amorphous InGaZnO4, metal atom (of those within 4 Å) whose 1s level changes most at interstitial H (charge +1); LAK on r2SCAN geometries (remark: such values missed their lab check, which had only other elements; a learned potential made the glass; some sites include a lasting rearrangement of the glass); size of the quadrupole coupling C_Q of ¹¹⁵In (mean over 11 sites where that is In) 250 MHz; size of the quadrupole coupling C_Q of ¹¹⁵In (lowest of 11 sites where that is In) 204 MHz; size of the quadrupole coupling C_Q of ¹¹⁵In (highest of 11 sites where that is In) 337 MHz; scatter (1σ) of the size of the quadrupole coupling C_Q of ¹¹⁵In (over 11 sites where that is In) 37 MHz; size of the quadrupole coupling C_Q of ¹¹⁵In (mean over the 7 sites where it's bonded to 5 O) 246 MHz; size of the quadrupole coupling C_Q of ¹¹⁵In (mean over the 4 sites where it's bonded to 6 O) 257 MHz